First-principles data

Q: What does B3LYP-D4/C-PCM with 12 explicit outer waters give for the aqueous [Cd(OH)<sub>3</sub>(H<sub>2</sub>O)<sub>2</sub>]⁻ ion (trigonal bipyramidal, singlet)?
A: The average Cd–OH bond length is 2.196 Å, the mean Cd–O(water) bond distance is 2.513 Å, the average number of hydrogen bonds donated to outer-sphere water molecules is 7 and the mean count of accepted hydrogen bonds from outer-sphere water is 7.